DFT results

At the PBE+D3 level, the (11-20) surface of Mg2AsCl (R3m) (10.9 Å film) shows an electron affinity (EA) of 3.80 eV.
According to PBE, gallium antimonide-I(110) surface (t_film = 13.2 Å) has an electron affinity (EA) of 4.08 eV. As measured, the (110) surface of GaSb (F-43m) has an electron affinity of 4.06 eV (single crystal, (110) face, photoelectric threshold minus gap).
At the HSE06 level, a neutral W-on-Mo antisite in a sheet of WMoS4 (36-atom cell) shows an electron affinity (EA) of 3.99 eV.
According to PBEsol, the (010) surface of InGaN2 (Pmc21) (5.8 Å film) has an electron affinity (EA) of 4.31 eV.